First-principles data

With HSE06 on r2SCAN geometries, we obtain for a Zn atom (bonded to 4 O at 1.91 to 2.16 Å) (the lower in coupling of 2 such) in amorphous Ga-Zn oxide (Ga:Zn = 1:5) (defect-free, quenched sample 6) (remark: such values missed their lab check; a learned potential made the glass) a quadrupole coupling C_Q of ⁶⁷Zn of -34.6 MHz.
Calculations on a Zn atom (bonded to 4 O; 2.92 Å from the defect) at an O vacancy with one H 2.1 Å away (charge -1; as H on metal; the missing O was bonded to 2 In and 2 Zn; the metals nearest to the vacant site are Zn at 1.7 Å, In at 2.0 Å, Zn at 2.3 Å, In at 2.6 Å and Zn at 2.6 Å) in amorphous In-Zn oxide (In:Zn = 1:3) with r2SCAN (remark: such values missed their lab check; a learned potential made the glass; it may ionize in a larger cell; metals trap two of the electrons, and in HSE06 such forms are almost never as stable as charge +1) yield a quadrupole coupling C_Q of ⁶⁷Zn of -14.2 MHz and a field-gradient asymmetry η of 0.81.
Calculations on a Zn atom (bonded to 4 O at 1.96 to 2.03 Å) in amorphous Ga-Zn oxide (Ga:Zn = 1:2) (defect-free, quenched sample 4) with HSE06 on r2SCAN geometries (remark: such values missed their lab check; a learned potential made the glass) yield a quadrupole coupling C_Q of ⁶⁷Zn of -13.9 MHz.
Calculations on a Zn atom (bonded to 4 O; 3.52 Å from the defect) at an O vacancy holding one H (charge -1; as H on metal; the missing O was bonded to 2 In and 1 Zn; nearest metals In at 1.7 Å, Zn at 1.8 Å, In at 2.6 Å, Zn at 2.8 Å and In at 3.0 Å) in amorphous In-Zn-O with In:Zn = 1:5 with HSE06 on r2SCAN geometries (remark: such values missed their lab check; a learned potential made the glass; it may ionize in a larger cell; metals trap two of the electrons, and in HSE06 such forms are almost never as stable as charge +1) yield a quadrupole coupling C_Q of ⁶⁷Zn of 25.5 MHz.
With r2SCAN, we obtain for a Zn atom (bonded to 4 O; to 5 O without the defect; 2.25 Å from the defect) at an O vacancy (charge +2; the missing O was bonded to 4 Zn; nearest metals Zn at 2.2 Å, Zn at 2.5 Å, Zn at 2.6 Å, Ga at 3.3 Å and Ga at 3.6 Å) in amorphous phase of In-Ga-Zn-O with 1:1:2 cation stoichiometry (remark: such values missed their lab check; a learned potential made the glass; the sign means little, as η is near 1) a quadrupole coupling C_Q of ⁶⁷Zn of 26.7 MHz and a field-gradient asymmetry η of 0.96.
With HSE06 on r2SCAN geometries, we obtain for a Zn atom (bonded to 4 O; 3.02 Å from the defect) at an O vacancy (charge 0; the missing O was bonded to 1 Ga and 3 Zn; nearest metals Zn at 1.6 Å, Ga at 1.6 Å, Zn at 1.8 Å, Ga at 3.0 Å and Zn at 3.0 Å) in amorphous Ga-Zn-O with Ga:Zn = 1:1 (remark: such values missed their lab check; a learned potential made the glass) a quadrupole coupling C_Q of ⁶⁷Zn of 24.0 MHz.
With LAK on r2SCAN geometries, we obtain for a Zn atom (bonded to 4 O; to 5 O without the defect; 3.76 Å from the defect) at an O vacancy holding one H (charge -1; as H on metal; the missing O was bonded to 2 In and 2 Zn; nearest metals Zn at 1.7 Å, In at 1.8 Å, Zn at 2.0 Å, In at 2.4 Å and In at 3.5 Å) in amorphous In-Ga-Zn oxide (In:Ga:Zn = 2:1:3) (remark: such values missed their lab check; a learned potential made the glass; it may ionize in a larger cell; metals trap two of the electrons, and in HSE06 such forms are almost never as stable as charge +1) a quadrupole coupling C_Q of ⁶⁷Zn of 15.1 MHz.
With HSE06 on r2SCAN geometries, we obtain for a Zn atom (bonded to 3 O; 3.99 Å from the defect) at an O vacancy with one H 2.6 Å away (charge -1; as H on metal; the missing O was bonded to 2 In and 1 Zn; the metals nearest to the vacant site are Zn at 1.7 Å, In at 1.7 Å, In at 1.9 Å, In at 3.2 Å and Zn at 3.7 Å) in amorphous In-Zn oxide (In:Zn = 1:2) (remark: such values missed their lab check; a learned potential made the glass; metals trap two of the electrons, and in HSE06 such forms are almost never as stable as charge +1) a quadrupole coupling C_Q of ⁶⁷Zn of 49.5 MHz.
Calculations on a Zn atom (bonded to 4 O at 1.92 to 2.05 Å) (the higher in coupling of 2 such) in amorphous In-Ga-Zn oxide (In:Ga:Zn = 1:3:6) (defect-free, quenched sample 7) with HSE06 on r2SCAN geometries (remark: such values missed their lab check; a learned potential made the glass) yield a quadrupole coupling C_Q of ⁶⁷Zn of 27.7 MHz.
With HSE06 on r2SCAN geometries, we obtain for a Zn atom (bonded to 4 O; 3.45 Å from the defect) at an O vacancy (charge +2; the missing O was bonded to 2 In and 2 Zn; nearest metals In at 2.1 Å, Zn at 2.2 Å, In at 2.6 Å, Zn at 2.8 Å and In at 3.4 Å) in amorphous In-Ga-Zn oxide (In:Ga:Zn = 5:1:3) (remark: such values missed their lab check; a learned potential made the glass) a quadrupole coupling C_Q of ⁶⁷Zn of 31.1 MHz.
With HSE06 on r2SCAN geometries, we obtain for a Zn atom (bonded to 5 O; to 4 O without the defect; 3.13 Å from the defect) at an O vacancy (charge 0; the missing O was bonded to 2 Ga and 1 Zn; nearest metals Ga at 1.3 Å, Ga at 1.5 Å, Zn at 3.1 Å, Ga at 3.9 Å and In at 3.9 Å) in low-density a-InGaZnO4 (ρ = 5.24 g/cm³) (remark: such values missed their lab check; a learned potential made the glass) a quadrupole coupling C_Q of ⁶⁷Zn of -26.1 MHz.
Calculations on a Zn atom (bonded to 5 O at 1.97 to 2.16 Å) in amorphous phase of In-Ga-Zn-O with 3:2:1 cation stoichiometry (defect-free, melt-quenched sample 6) with r2SCAN (remark: such values missed their lab check; a learned potential made the glass; the sign means little, as η is near 1) yield a quadrupole coupling C_Q of ⁶⁷Zn of -17.7 MHz and a field-gradient asymmetry η of 0.99.